Simulation summary

Task: estimate the r²SCAN+rVV10 result for Bi₂PbS₄ (R3̄m) (ε_biax = -3% in the (0001) plane, all other strains zero).
Answer: average nearest-neighbor distance ⟨d_NN⟩ 2.789 angstrom, minimum first-shell coordination distance d_min of S 2.700 angstrom and longest S bond length in the first coordination shell 2.945 angstrom

Task: estimate the LAK result for Bi₆In₃SbAs₂ (C2/m).
Answer: DOS within ~0.4 eV of E_F 0.504 states/eV per atom

Q: What does MACE-MPA-0 (machine-learned potential) give for PtCrTi₂ (Ama2) (remark: not the ground state)?
A: The min. optical phonon freq. at Γ (imag. as negative) is 86.17 cm-1.

Q: What does WC give for Al₃NP₂ (P3m1)?
A: The incompressibility is 103 GPa.

Task: estimate the rVV10 result for rhombohedral As (+2% uniaxial strain parallel to [11̄00]).
Answer: min. optical phonon freq. at Γ (imag. as negative) 164.9 cm-1

Q: What does SevenNet-l3i5+D3(BJ) (machine-learned potential) give for Sn₃ZrSSe₇ (P3m1)?
A: The mean atomic volume is 25 Å³/atom.

Q: What does MS1 give for Ni₃CoSe₂S₂ (Cmm2) (remark: doubtful: it includes the strain energy of another functional's geometry)?
A: The formation energy per atom is -0.2 eV/atom.

Q: What does r2SCAN meta-GGA give for CrNi6Pb (P4/mmm)?
A: The magnetization M is 0.3 μB/atom.

Task: estimate the r2SCAN meta-GGA result for Sc₂Mg₃O₆ (R3m).
Answer: Debye temperature from elastic constants 632.0 K

Q: What does PET-MAD-S 1.6 (machine-learned potential) give for Al₅InP₂As₄ (Cm)?
A: The Debye temperature from elastic constants is 378.8 K.

Task: estimate the r2SCAN meta-GGA result for IrNa₂F₆ (P3̄1m) (at 15 gigapascals) (remark: doubtful: the run may have ended in a false, metastable or unconverged electronic or spin state).
Answer: DOS within ~0.2 eV of E_F 0.624 states/eV per atom, degree of spin polarisation around E_F -99.73 % and maximum atom-resolved spin moment 0.570 μB

Task: estimate the MS-PBEl result for GaAlFe₆B (P6̄) (ferromagnetic order).
Answer: mean atomic volume 11 Å³/atom